crystal  case  theory  remark  result
Ir substituting for one Si atom at a depth of 1.6 Å in Ni/Si-terminated NiSi(010)  indices refer to a cell with b < a < c  rev-vdW-DF2  this method missed its lab check on pure metals; a host atom moved far off its site; metastable, as a structure with a displaced host atom lies lower  substitution energy (Ir taken from solid Ir, Si returned to solid Si) 0.93 eV; segregation energy (from the like site 5.0 Å deep, negative if this site is favored) -1.43 eV
Pd in place of one Al atom 4.1 Å below the Al/Co-terminated CoAl(110) surface  -  r2SCAN+rVV10 on rescaled rev-vdW-DF2 geometries  the same calculation in rev-vdW-DF2 missed its lab check on pure metals; the slab may have a lower magnetic state  substitution energy (Pd taken from solid Pd, Al returned to solid Al) 2.53 eV
Nb substituting for one Ir atom at a depth of 0.3 Å in Al/Ir-terminated IrAl(110)  -  r2SCAN+rVV10 on rescaled rev-vdW-DF2 geometries  the same calculation in rev-vdW-DF2 missed its lab check on pure metals  substitution energy (Nb taken from solid Nb, Ir returned to solid Ir) 1.27 eV; segregation energy (from the like site 4.4 Å deep, negative if this site is favored) -1.72 eV
Ga substituting for one Ti atom at a depth of 0.8 Å in Si/Ti-terminated TiSi(210)  lattice constants b < c < a  BEEF-vdW on rescaled rev-vdW-DF2 geometries  the same calculation in rev-vdW-DF2 missed its lab check on pure metals  substitution energy (Ga taken from gaseous GaH3 minus 3/2 H2, Ti returned to solid Ti) 0.83 eV; segregation energy (from the like site 5.1 Å deep, negative if this site is favored) -1.39 eV
single Br_Si substitution 0.3 Å below the Si-terminated (021) surface of C49-TiSi2  axes a < c < b, Br relaxes off the site  BEEF-vdW on rescaled rev-vdW-DF2 geometries  the same calculation in rev-vdW-DF2 missed its lab check on pure metals; the real surface would probably be partly covered by its own adatoms  substitution energy (Br taken from gaseous HBr minus ½ H2, Si returned to solid Si) -0.89 eV; segregation energy (from the like site 5.1 Å deep, negative if this site is favored) -3.96 eV
substitutional Pd on one Si site 1.9 Å below the Si-terminated PtSi(011) surface  indices refer to a cell with b < a < c  BEEF-vdW on rescaled rev-vdW-DF2 geometries  the same calculation in rev-vdW-DF2 missed its lab check on pure metals  substitution energy (Pd taken from solid Pd, Si returned to solid Si) 1.00 eV; segregation energy (from the like site 5.1 Å deep, negative if this site is favored) 0.17 eV
S substituting for one Mo atom at a depth of 2.4 Å in Si-terminated hexagonal MoSi2(10-11)  optimized geometry has S off its nominal site  rev-vdW-DF2  this method missed its lab check on pure metals; metastable, as a structure with a displaced host atom lies over 1 eV lower  substitution energy (S taken from gaseous H2S minus H2, Mo returned to solid Mo) 3.37 eV; segregation energy (from the like site 4.6 Å deep, negative if this site is favored) -0.33 eV
F in place of one Ni atom in the top plane of the ferromagnetic Ni(100) surface  F relaxes off the site  BEEF-vdW on rescaled rev-vdW-DF2 geometries  the same calculation in rev-vdW-DF2 missed its lab check on pure metals  substitution energy (F taken from gaseous HF minus ½ H2, Ni returned to ferromagnetic solid Ni) -0.12 eV; segregation energy (from the like site 5.2 Å deep, negative if this site is favored) -2.99 eV
Ir in place of one Al atom 4.2 Å below the Al/Ru-terminated RuAl(110) surface  -  RPBE on rescaled rev-vdW-DF2 geometries  the same calculation in rev-vdW-DF2 missed its lab check on pure metals  substitution energy (Ir taken from solid Ir, Al returned to solid Al) 2.00 eV
Ir in place of one Pd atom 3.9 Å below the Pd(100) surface  -  rev-vdW-DF2  this method missed its lab check on pure metals  substitution energy (Ir taken from solid Ir, Pd returned to solid Pd) 0.32 eV
Mg substituting for Ta in amorphous Ta39Al14N47  averaged over the different sites  r2SCAN  not checked against measurements; a learned potential made the glass  substitution energy (against bulk Mg and bulk Ta) 0.42 eV
substitutional Rh at a site 1.4 Å below the Mo(100) surface  -  r2SCAN+rVV10 on rescaled rev-vdW-DF2 geometries  the same calculation in rev-vdW-DF2 missed its lab check on pure metals  substitution energy (Rh taken from solid Rh, Mo returned to solid Mo) 0.58 eV; segregation energy (from the like site 4.6 Å deep, negative if this site is favored) 0.18 eV
Al-terminated NiAl(100) with one Ni atom 1.4 Å below the surface replaced by Pd  -  r2SCAN+rVV10 on rescaled rev-vdW-DF2 geometries  the same calculation in rev-vdW-DF2 missed its lab check on pure metals; the clean slab may be magnetic  substitution energy (Pd taken from solid Pd, Ni returned to ferromagnetic solid Ni) -0.18 eV
Mg in place of one N atom in the top plane of the N-terminated ε-TaN(10-11) surface  Mg relaxes off the site  r2SCAN+rVV10 on rescaled rev-vdW-DF2 geometries  the same calculation in rev-vdW-DF2 missed its lab check on pure metals  substitution energy (Mg taken from solid Mg, N returned to gaseous NH3 minus 3/2 H2) 1.91 eV
substitutional Zr at a site 4.1 Å below the Cu(111) surface  -  rev-vdW-DF2  this method missed its lab check on pure metals  substitution energy (Zr taken from solid Zr, Cu returned to solid Cu) 0.47 eV
K substituting for Hf in amorphous Hf41Si11N48  averaged over the different sites  RPBE on r2SCAN geometries  not checked against measurements; a learned potential made the glass  substitution energy (against bulk K and bulk Hf) 3.37 eV
single Ir_Ti substitution 4.2 Å below the (100) surface of TiN  -  BEEF-vdW on rescaled rev-vdW-DF2 geometries  the same calculation in rev-vdW-DF2 missed its lab check on pure metals  substitution energy (Ir taken from solid Ir, Ti returned to solid Ti) 6.68 eV
substitutional Pd (Si site, 1.4 Å deep) in Si-terminated RhSi(011) (MnP prototype)  indexed with b < a < c, Pd off-site after relaxation  BEEF-vdW on rescaled rev-vdW-DF2 geometries  the same calculation in rev-vdW-DF2 missed its lab check on pure metals  substitution energy (Pd taken from solid Pd, Si returned to solid Si) 2.19 eV; segregation energy (from the like site 4.2 Å deep, negative if this site is favored) -0.72 eV
In_Si defect 5.1 Å beneath the Si/Ti-terminated (0001) surface of Ti5Si3  -  r2SCAN+rVV10 on rescaled rev-vdW-DF2 geometries  the same calculation in rev-vdW-DF2 missed its lab check on pure metals; the slab may have a lower magnetic state; run without spin, though it may be magnetic  substitution energy (In taken from gaseous InH3 minus 3/2 H2, Si returned to solid Si) 0.15 eV
Ga on Ta's site in amorphous Ni50Ta50  mean over sites  PBEsol on r2SCAN geometries  not checked against measurements; a learned potential made the glass; only 2 sites gave a value  substitution energy (against bulk Ga and bulk Ta) -0.65 eV
La substituting for Ti in amorphous Ti47N33O20  averaged over the different sites  r2SCAN  not checked against measurements; a learned potential made the glass  substitution energy (against bulk La and bulk Ti) 2.24 eV
Zr substituting for Nb in amorphous NbN  averaged over the different sites  r2SCAN  not checked against measurements; a learned potential made the glass  substitution energy (against bulk Zr and bulk Nb) -1.07 eV
substitutional Mg at a site 0.3 Å below the Ru(10-11) surface  -  BEEF-vdW on rescaled rev-vdW-DF2 geometries  the same calculation in rev-vdW-DF2 missed its lab check on pure metals  substitution energy (Mg taken from solid Mg, Ru returned to solid Ru) -0.71 eV; segregation energy (from the like site 4.4 Å deep, negative if this site is favored) -1.25 eV
Mg on W's site in amorphous W64B20N16  mean over sites  r2SCAN  not checked against measurements; a learned potential made the glass  substitution energy (against bulk Mg and bulk W) 0.77 eV